DFT results

HfZrN2Br2, sheet, +6% uniaxial strain in its plane, at right angles to a shortest lattice vector, other dimensions held / DFT-PBEsol / hole eff. mass (directional harmonic avg.) 1.395 m₀ / energy difference ΔE with respect to the unstrained lattice 30.88 meV atom⁻¹ / σ_2D (uniaxial, tensile positive) 8.384 N/m
WMoS3Te (P3m1), +3% biaxial strain in the (0001) plane, other dimensions held / PBE+D3(BJ) / average nearest-neighbour interatomic distance 2.483 Å / minimum distance from Mo to its nearest neighbors 2.421 Å / largest Mo–ligand distance in the first coordination shell 2.712 Å